DFT results

Q: What does r2SCAN give for Pb2CrO5 in C2/m?
A: The density is 6.98 g/cm^3, the energy above the lowest-energy combination of other phases is -30 meV per atom and the cohesive energy E_c is 4.59 eV per atom.
As measured, it has a density of 7.01 g/cm³ (phoenicochroite).

Task: estimate the r2SCAN result for Mg5Ag4Bi in P4/mmm.
Answer: density 6.40 g/cm^3, energy above the lowest-energy combination of other phases 60 meV per atom, cohesive energy E_c 2.40 eV per atom and electronic DOS g(E_F) 0.28 per eV per atom